[PBE+D3(BJ)] ordered Zr₀.₅Ti₀.₅Se₀.₅Te₁.₅ (space group Pm): lattice constant a = 6.508 Å, cell parameter along the b axis = 3.734 Å, c-axis lattice parameter = 12.75 Å, conventional-cell β = 90.31 deg
[rev-vdW-DF2] SnPtSe4 (space group P21/m): volume per atom = 23.8 Å³/atom
[MACE-MPA-0 (machine-learned potential)] Mn₃Sn (space group P6₃/mmc): volume per atom = 13.9 Å³/atom
[r2SCAN] CoGe, (100) thin film, about 11 Å thick: work function = 4.52 eV